CoPd5 (space group R32), under 3 GPa by BLYP -> DOS within ~0.2 eV of EF 1.299 states/eV per atom, degree of spin polarisation around EF -67.66 %, maximum spin magnetic moment on a single atom 2.143 μB
Cd4GeSiO8 (space group P2/m), (010)-plane biaxial strain: +2.4% by DFT-PBEsol (remark: doubtful: two programs disagree under PBEsol) -> harmonic mean of the directional hole effective masses 1.631 m0